Formula & Case & Functional & Remark & Log10 of the rate of crossing the barrier in s⁻¹ (from the gas at 1 Torr, per free site, 400 °C) & Log10 of the rate of crossing the barrier in s⁻¹ (from the gas at 1 Torr, per free site, 600 °C) & Log10 of the rate of crossing the barrier in s⁻¹ (from the gas at 1 Torr, per free site, 800 °C) & Log10 of the rate of crossing the barrier in s⁻¹ (from the gas at 1 Torr, per free site, 1000 °C) & Log10 of the rate constant of crossing the barrier in s⁻¹ (from the adsorbed state, 400 °C) & Log10 of the rate constant of crossing the barrier in s⁻¹ (from the adsorbed state, 600 °C) \\
\hline
H/Si(001)-(2×1) with unrebonded SB-type steps & reaction Si3H8(g) + H* → Si2H5* + SiH4(g) (exchange with a surface group; the molecule's Si atom gives one of its own H atoms to the leaving group, and takes the surface's) at a surface Si atom at a step's edge, 4.73 nm² surface cell & transition-state theory on ωB97M-V//r2SCAN+rVV10 with a CCSD(T) cluster correction & not checked against measurements & -8.6 & -6.2 & -4.7 & -3.7 & -0.7 & 2.3 \\